A full inhibitor layer of (dimethylamino)dimethyl(octyl)silane (bound by SiMe2(nOct)(NMe2) → SiC11H26N* + CH3*) on pristine W(110) (1.48 nm² cell, 1.3 molecules per nm²) was studied in r²SCAN+rVV10 (remark: this form may be reached only by further steps), where its mean d(Si-W) of the bonds to the surface equals 2.74 Å, its mean d(N-W) of the bonds to the surface equals 2.27 Å, its mean qB of the largest adsorbed fragment of each molecule equals -0.45 e and its change in the cell's dipole moment from the uninhibited surface (positive if its positive end points outward) equals 1.45 e Å.